crystal, symmetry, theory, remark, compression modulus [GPa]
MgCoSn, P4/nmm, r2SCAN meta-GGA, doubtful, 71